Calculated properties

BaInPtZn (R3m), +0.75% uniaxial strain parallel to [0001]
functional: DFT-LDA
volume: 25.1 Å^3/atom

BaInP (P3m1)
functional: SCAN
computed energy band gap: 0.79 eV

ordered Ge0.5Si2.5C (Pmm2), +1.2% uniaxial strain parallel to [100]
functional: HSE
remark: without LO-TO splitting
top zone-centre optical mode: 690 cm-1

GaAlS3 (R3c)
functional: rSCAN
remark: doubtful: it includes the strain energy of another functional's geometry
enthalpy of formation: -0.96 eV per atom

GeMn4Pd4 (I4/mmm), lattice fixed to that of Ag4Pd4Ge
functional: PBEsol+DMFT
max. long-lived d moment (PM state): 3.904 μ_B
maximum short-time (τ = 0) d-shell moment: 3.992 μ_B

Ba2MnO6Zr (Fm-3m)
functional: HSE
remark: not the ground state
largest single-site spin moment (m_max): 2.766 μ_B

Al6FeMn3Ni2 (Cmmm)
functional: GGA-PBEsol
compression modulus: 159 GPa

bismuth selenoiodide (P63mc)
functional: r2SCAN+D3(BJ)
directional harmonic mean hole mass ⟨1/m_h*⟩⁻¹: 1.163 m0

Ca3InO (Pm-3m)
functional: HSE
remark: without LO-TO splitting
top zone-centre optical mode: 275 cm-1

NaHI2 (I4/mcm)
functional: SevenNet-0 (machine-learned potential)
volume: 31.2 Å^3/atom

B2MgSSe3 (Cm)
functional: GGA-PBEsol
volume: 19.0 Å^3/atom

barium hexafluorotitanate (Fm-3m)
functional: r2SCAN+rVV10+SOC
enthalpy of formation: -3.91 eV per atom

AgGaIrRh (F-43m)
functional: GGA-PBEsol
enthalpy of formation: 0.00 eV per atom

CuGaMo4 (I422), lattice fixed to that of Ta4CuGa
functional: PBEsol+DMFT
max. long-lived d moment (PM state): 0.109 μ_B
maximum short-time (τ = 0) d-shell moment: 1.806 μ_B
quasiparticle mass renormalization: 1.149

Ge2Ni2PtRh (P4mm)
functional: PET-OMat-S (machine-learned potential)
volume: 13.6 Å^3/atom

BaGaAlSe4 (P4/nbm), -0.75% biaxial strain in the (001) plane
functional: r2SCANh
computed energy band gap: 2.89 eV